{"formula": "AuLa3S7Sn", "sg": "P63, #173", "case": "p-type conduction", "xc": "r²SCAN+SOC", "Seebeck coefficient at 900 K and a carrier concentration of 1e+18 cm⁻³ [μV/K]": 730, "Seebeck coefficient at 900 K and a carrier concentration of 1e+19 cm⁻³ [μV/K]": 532, "Seebeck coefficient at 900 K and a carrier concentration of 1e+20 cm⁻³ [μV/K]": 336, "Seebeck coefficient at 900 K and a carrier concentration of 1e+21 cm⁻³ [μV/K]": 153}
{"formula": "AgAlSc", "sg": "P-6m2, #187", "case": "Al 2p core level, reference: aluminium, in space group 225", "xc": "r²SCAN", "electron binding energy with the Fermi level taken as zero [eV]": 71.85, "core-level ΔEb [eV]": -0.85, "core-level shift in the initial-state approximation [eV]": -0.90, "screening correction to the initial-state core-level shift [eV]": 0.05}
{"formula": "AsCaSeY", "sg": "R3m, #160", "case": "T = 300 K", "xc": "r²SCAN+rVV10", "κ_lat (a axis) [W/mK]": 11, "b-axis lattice thermal conductivity [W/mK]": 11, "c-axis lattice thermal conductivity [W/mK]": 7.1}
{"formula": "BaSn", "sg": "Cmcm, #63", "case": "p-type conduction", "xc": "HSE06+SOC", "Seebeck coefficient at 300 K and a carrier concentration of 1e+18 cm⁻³ [μV/K]": -3, "Seebeck coefficient at 300 K and a carrier concentration of 1e+19 cm⁻³ [μV/K]": -3, "Seebeck coefficient at 300 K and a carrier concentration of 1e+20 cm⁻³ [μV/K]": -2, "Seebeck coefficient at 300 K and a carrier concentration of 1e+21 cm⁻³ [μV/K]": 6}
{"formula": "BaS2Zn", "sg": "Pnma, #62", "xc": "r²SCAN+rVV10", "Ba-projected ⟨ωph⟩ [cm^-1]": 87, "Zn-projected ⟨ωph⟩ [cm^-1]": 146, "S-projected ⟨ωph⟩ [cm^-1]": 214}
{"formula": "In3AlN4", "sg": "Cm", "case": "Al 2p3/2 core level", "xc": "HSE06", "binding energy below the valence band edge [eV]": 71.71}
{"formula": "CaCoF6Ni", "sg": "P42nm, #102", "xc": "r²SCAN+U and HSE06", "εs": 6.0}
{"formula": "orthorhombic distrontium silicide", "case": "electron transport", "xc": "HSE06+SOC", "Seebeck coefficient at 300 K and a carrier concentration of 1e+18 cm⁻³ [μV/K]": -349, "Seebeck coefficient at 300 K and a carrier concentration of 1e+19 cm⁻³ [μV/K]": -165, "Seebeck coefficient at 300 K and a carrier concentration of 1e+20 cm⁻³ [μV/K]": -48, "Seebeck coefficient at 300 K and a carrier concentration of 1e+21 cm⁻³ [μV/K]": -42}
{"formula": "BeHg3Te4", "sg": "P-43m, #215", "case": "electron transport", "xc": "HSE06+SOC", "maximum S²σ/τ at 300 K [×10¹⁰ W/(m K² s)]": 0.92, "maximum S²σ/τ at 600 K [×10¹⁰ W/(m K² s)]": 3.9, "maximum S²σ/τ at 900 K [×10¹⁰ W/(m K² s)]": 11}
{"formula": "Ge4S6Si", "sg": "Cc, #9", "xc": "r²SCAN+SOC", "intrinsic thermopower at 900 K with a scattering rate proportional to the density of states [μV/K]": -427}
{"formula": "YInO3", "sg": "P63cm", "xc": "r²SCAN", "explicit (electron-phonon) part of the temperature derivative of the energy gap at 300 K [meV/K]": -0.59, "constant-volume zero-point band-gap renormalisation [meV]": -383, "constant-volume vibrational band-gap renormalisation at 300 K [meV]": -473}
{"formula": "molybdic oxide-II", "sg": "P21/m, #11", "case": "T = 300 K", "xc": "r²SCAN+rVV10", "κ_lat (a axis) [W/mK]": 10, "b-axis lattice thermal conductivity [W/mK]": 14, "c-axis lattice thermal conductivity [W/mK]": 3.1}
{"formula": "CaO4Sn2", "sg": "Imma, #74", "xc": "r²SCAN", "remark": "has imaginary modes", "min. phonon freq. (imag. as negative) [cm^-1]": -78, "largest phonon frequency in the Brillouin zone [cm^-1]": 642, "highest LO phonon frequency at Γ [cm^-1]": 642}
{"formula": "MgGeP2", "sg": "P-4m2", "xc": "HSE06+SOC", "Sa (undoped, 600 K) [μV/K]": -334, "Sa (undoped, 900 K) [μV/K]": -218, "intrinsic Seebeck coefficient along the c axis at 600 K [μV/K]": -665, "intrinsic Seebeck coefficient along the c axis at 900 K [μV/K]": -490}
{"formula": "CuTe2Y", "sg": "P3m1, #156", "xc": "r²SCAN and r²SCAN+rVV10", "εs": 16.6}
{"formula": "Hg4MgTe5", "sg": "I-4m2, #119", "case": "electron transport", "xc": "HSE06+SOC", "maximum S²σ/τ at 300 K [×10¹⁰ W/(m K² s)]": 0.62, "maximum S²σ/τ at 600 K [×10¹⁰ W/(m K² s)]": 1.8, "maximum S²σ/τ at 900 K [×10¹⁰ W/(m K² s)]": 3.6}